[one-shot HSE06 on r2SCAN+rVV10 orbitals and geometries] a free-standing (111) film of 6 cation layers cut from polar orthorhombic (Pca21) HfO2, polar axis c, with 1 × (OH⁻ added on the positive face and H⁺ added on the negative face) per 45 Å² cell (remark: not checked against measurements; sensitive to the arrangement of H; the k-mesh can miss a band edge): electron affinity χ of the positively poled surface, referenced to the bulk conduction band minimum = 1.58 eV, electron affinity E_vac − EC (bulk EC, surface with negative bound polarization charge) = 1.02 eV
[rev-vdW-DF2] α-cristobalite SiO2(101) with 4.9 single silanols per nm², band of the Si-O stretch of O bonded to Hf and Si (mixed with the Hf-O stretch of O bonded to Hf and Si; O-C stretch of CH3 bonded to O; one mode per cell) at the reacting site before the step O-Hf(OMe)3* + H2O → O-Hf(OH)(OMe)2* + MeOH (earlier: Hf(OMe)4 monomer binds at O-H and loses OMe as MeOH), 1.6 nm² cell (remark: not checked against measurements): IIR per cell (E ⊥ surface) = 390 km/mol
[HSE06-D3(BJ)//r2SCAN+rVV10] clean α-Fe2O3(01-12), reaction Fe* + Hhfac(g) → Fe(hfac)* + H* (on O) at a top Fe atom (originally bonded to 5 O), surface unit cell of 1.35 nm² (remark: not checked against measurements): reaction energy ΔE for taking up the ligand = -2.29 eV
[hybrid DFT (HSE06)] sapphire (alumina), titanium in an interstitial position (remark: a lower state may be missing; a charge may not be stable; this method missed its lab check): lowest stable charge state = -4 e
[DFT (r2SCAN)] gallium nitride, beryllium dopant on a gallium site next to a phosphorus dopant on a nitrogen site, global-minimum configuration found for each charge state (remark: not checked against measurements): ΔV_rel (q = +1, EF = EV) = 7.3 Å^3, relaxation volume at charge +1, Fermi level at the bottom of the conduction band = 13.0 Å^3, gradient of formation energy against tensile biaxial strain, (001) plane, charge +1, p-type limit (EF at VBM) = -97 meV/%, rate of change of the formation energy with uniaxial-stress tensile strain along [100], q = +1, Fermi energy at the valence band edge, lowest value over orientations = -139 meV/%, maximum strain derivative of the defect formation energy over orientations, uniaxial tension along [100], charge state +1, Fermi level at the VBM = 85 meV/%